| Formula | Symmetry | System | Theory | Remark | Result |
|---|---|---|---|---|---|
| β-Si3N4(0001) with 6.0 Cl and 6.0 NH per nm² | - | etch step (*N)2(*NH)SiCl + HF(g) + NH3(g) → (*N)2SiClF + *NH2 + NH3(g) (HF breaking the Si-N back bond (to *NH), with NH3 as the proton's relay), 1.50 nm² cell | r2SCAN+rVV10 | other bonds change too; the path runs on past a lower adduct | zero-point correction to the reaction energy (from the separated reactants to the separated products) 0.13 eV |
| F/a-HfO2 at 6.7 F atoms nm⁻² | - | O atom (bonded to N, and to Hf of the surface) of intact adsorbed N2O, coverage 0.84 per nm² | r2SCAN+rVV10 | one small patch, and a learned potential made the glass; the surface is metastable, as it has a lower form | bond length O-N 1.19 Å; bond length O-Hf (to the surface) 2.43 Å; height above the adsorbate-free surface's top heavy atom -0.2 Å |
| CoSi2 | Fm-3m, No. 225 | single additional Ge atom, having taken the site of one Co, which it pushed off | RPBE + defect scattering theory | not checked against measurements; less reliable, as a host atom has left its site; probably only metastable against splitting into two defects | residual resistivity in the dilute limit 16.6 μΩ cm per at.% |
| amorphous In-Ga-Zn-O (In:Ga:Zn = 2:1:3) | - | O atom (bonded to 1 In and 3 Zn; 2.60 Å from the defect) at two interstitial H from a split H2 (charge 0; as one H on metal and a hydroxyl; the metals nearest to either H are Zn at 1.7 Å, Zn at 1.8 Å, Zn at 2.2 Å, In at 2.6 Å and In at 2.8 Å) | DFT-r2SCAN | not checked against measurements; a learned potential made the glass; with the core hole its sign may differ | initial-state O 1s binding-energy shift (relative to its element's mean in the defect-free film) 0.20 eV; initial-state O 1s binding-energy shift (relative to the same atom without the defect) 0.10 eV |
| reaction Ru(Me-amd)2(CO)2* → Ru(Me-amd)2(CO)* + CO* on Ru(10-15) precovered with 11.8 H per nm² | - | 1.69 nm² cell, Me-amd: N,N'-dimethylacetamidinate | harmonic transition-state theory on rev-vdW-DF2 | this method missed its lab check on clean surfaces' barriers; any barrier to entering the layer is left out; DFT didn't follow the whole path; may be too fast, as any rise to the separated fragments isn't counted | log10 of the reaction probability per collision from the gas (300 °C, if the layer doesn't block it) 0.0 |
| Ga-Zn-O in the amorphous phase (Ga:Zn at. ratio 1:5) | - | O atom (bonded to 4 Zn; 3.48 Å from the defect) at interstitial H (charge -1; as a hydroxyl; nearest metals Zn at 2.4 Å, Zn at 2.5 Å, Zn at 2.5 Å, Zn at 2.8 Å and Zn at 3.1 Å) | DFT-r2SCAN | not checked against measurements; a learned potential made the glass; it may ionize in a larger cell; metals trap two of the electrons, and in HSE06 such forms are almost never as stable as charge +1; without the cell's charged background, about 0.2 eV higher per unit of positive charge; with the core hole its sign may differ | initial-state O 1s binding-energy shift (relative to its element's mean in the defect-free film) -0.31 eV; initial-state O 1s binding-energy shift (relative to the same atom without the defect) -0.20 eV |
| Bi3SbTe6 | R-3m, No. 166 | interstitial Cu atom, an ordered alloy | HSE06 + a hydrogenic model with r2SCAN's band mass | a lower state may be missing; spin-orbit coupling matters here, and is left out; less sure for a partly filled d or f shell; this method missed its lab check | transition level above valence band (+1/0) 0.72 eV; transition level below conduction band (+1/0) 0.00 eV |
| pristine (0001) facet of α-phase Al2O3 | - | Co atom (bonded to 5 C and Co) of intact adsorbed dicobalt hexacarbonyl tert-butylacetylene, coverage 0.73 per nm² | r2SCAN ΔSCF on r2SCAN+rVV10 geometries | not checked against measurements; a bond of the surface opens; less sure for a transition metal in a compound | core-level Co 2p3/2 binding-energy shift (relative to Co bonded to 5 C and Co in gaseous CCTBA) -0.03 eV; initial-state part of the Co 2p3/2 shift (relative to Co bonded to 5 C and Co in gaseous CCTBA) 0.89 eV; final-state (screening) part of the Co 2p3/2 shift (relative to Co bonded to 5 C and Co in gaseous CCTBA) -0.92 eV |
| the reaction Al(iPr-amd)I* → AlI* + iPr-amd* on Al/Cu-terminated θ-CuAl2(101) | - | iPr-amd: N,N'-diisopropylacetamidinate | optB88-vdW//rev-vdW-DF2 | this method puts whole depositions too far uphill | reaction energy (each species adsorbed separately) 0.48 eV |
| β-Ga2O3 | - | Ga-site Zn neighboring Ga-site Zn, charge -1, spin 1/2, on the Ga site with 4 O at a mean 1.84 Å and the Ga site with 4 O at a mean 1.84 Å, about Cs symmetry, nucleus: Ga with 4 O at 1.83 to 1.87 Å, 3.55 Å from the atom with the most spin, mean of 2 alike | DD-PBE0 on HSE06 geometries | - | quadrupole coupling eQVzz/h of ⁶⁹Ga 14.7 MHz; net spin on the atom (in its Voronoi cell) -0.001 electrons |
| bulk ScF3 | Pm-3m | etch reaction ScF3(s) + NH3(g) → ScF2(NH2)(g) + HF(g) | RPBE//r2SCAN+rVV10 | only r2SCAN+rVV10 has a lab check's verdict | overall reaction energy per atom removed 3.74 eV |
| InGaZnO4 | P2/m, No. 10 | Ga-site Sb, Ga and Zn ordered in rows, charge 0 | DFT-r2SCAN | such values missed their lab check | initial-state O 1s binding-energy shift from the perfect crystal (mean over 2 atoms 4.1 Å from the defect's centre, the lower in value of 2 sorts there) -0.43 eV; initial-state O 1s binding-energy shift from the perfect crystal (one atom 4.1 Å from the defect's centre, the higher in value of 2 sorts there) 0.22 eV |
| HfZrO4 | Pc | F on O's site next to Sr on Hf's site, polar orthorhombic phase, Hf and Zr in alternate (001) planes, charge 0, spin 1/2, on the O site with 2 Hf and 1 Zr at a mean 2.11 Å, about C1 symmetry, nucleus: Sr with 1 F at 2.25 Å and 7 O at 2.31 to 3.13 Å, part of the defect, 4.67 Å from the atom with the most spin | r2SCAN on HSE06 geometries | this charge is never the stable one; the defect's images may have set the spin's place; the isotropic part lacks core polarization | isotropic ⁸⁷Sr hyperfine coupling a -5.56 MHz; axial ⁸⁷Sr hyperfine coupling b (A∥ = a + 2b) -2.78 MHz |
| amorphous In-Ga-Zn-O (In:Ga:Zn = 1:1:4) | - | In atom (bonded to 5 O; to 6 O without the defect; 3.95 Å from the defect) at interstitial H (charge -1; as H on metal; nearest metals Zn at 1.9 Å, In at 1.9 Å, Zn at 2.2 Å, Zn at 2.5 Å and Zn at 3.2 Å) | HSE06 on r2SCAN geometries | such values missed their lab check, which had only other elements; a learned potential made the glass; usually not the lowest form at this charge; includes a lasting rearrangement of the glass | quadrupole coupling C_Q of ¹¹⁵In 183 MHz |
| the gas-phase ion-pair formation e⁻ + SnCl3(NMe2) → SnCl3⁻ + NMe2⁺ (rearranged) + e⁻ | - | - | PBE0-D3(BJ)//ωB97X-D3(BJ) | not checked against measurements | thermochemical threshold energy at 0 K 4.22 eV |
| pristine W(110) | - | surface W atom (bonded to 10 W, and to Cl and W of the adsorbate; 0.1 Å above the adsorbate-free surface's top heavy atom) beside reacted WOCl4 (split into ClOW (on W) and 3 × Cl (on W)), coverage 0.88 per nm² | r2SCAN ΔSCF on r2SCAN+rVV10 geometries | its lab check passed, but had no case like this; other products may be lower | core-level W 4f7/2 binding energy (from the Fermi level, calibrated to one measured line) 31.42 eV; core-level W 4f7/2 binding-energy shift (relative to the substrate's own line) 0.03 eV; initial-state part of the W 4f7/2 shift (relative to the substrate's own line) 0.17 eV; final-state (screening) part of the W 4f7/2 shift (relative to the substrate's own line) -0.14 eV |